Simulation summary

We ran DFT (r2SCAN) on Fe5Ga2Si (I4/mmm) and found that its shear modulus is 73 GPa and its Young's modulus is 190 GPa.
When Li2SiSe3 (Cmc21, orthorhombic) is calculated with diffusion Monte Carlo on cohesion (with LDA's fixed nodes, against r2SCAN), the correction by diffusion Monte Carlo to the cohesive energy is 0.08 eV per atom.
We ran DFT (r2SCAN) on Ta3Mo2Os (P-3m1, trigonal) and found that its formation energy is -0.38 eV/atom.
We ran DFT (r2SCAN) on AgMgGaSe3 (Cc, monoclinic) and found that its magnetic moment is 0.00 μB/atom.
We ran DFT (r2SCAN) on a Cs2LiTlF6(331) slab (Fm-3m, cubic) and found that its surface energy is 0.35 J/m2.
When a L12 Pt3In(110) slab (Pm-3m, cubic) is calculated with DFT (r2SCAN), the surface energy is 1.58 J/m2.
When LaAs5O9 (Cm, monoclinic) is calculated with hybrid DFT (HSE06), the calculated least direct gap is 2.82 eV.
We ran DFT (r2SCAN) on Fe2NiB (I-4, tetragonal) and found that its volume is 9.7 Å³/atom.
When AuSn2P (R-3m) is calculated with DFT (r2SCAN), the formation energy is -0.06 eV/atom.
We ran DFT (r2SCAN) on Hf6N5 (C2/m) and found that its bulk modulus is 250 GPa.
We ran r2SCAN+rVV10 on AcSb (Fm-3m, cubic) and found that its magnetic moment is 0.00 μB/atom.
When a MnFeGa(102) slab (Pnma, orthorhombic) is calculated with DFT (r2SCAN), the surface energy is 1.76 J/m2.
When Sn2Te5 (R3m, rhombohedral) is calculated with rev-vdW-DF2, the magnetic moment is 0.00 μB/atom.
When a MgZnTi2O6(10-14) slab (R3, rhombohedral) is calculated with DFT (r2SCAN), the surface energy is 1.06 J/m2.
When AsTeSe2 (P1) is calculated with diffusion Monte Carlo on cohesion (with LDA's fixed nodes), the cohesive energy by diffusion Monte Carlo is 2.59 eV per atom.
We ran DFT-PBEsol on Mn2PdB (Cmcm, orthorhombic) and found that its formation energy is -0.14 eV/atom.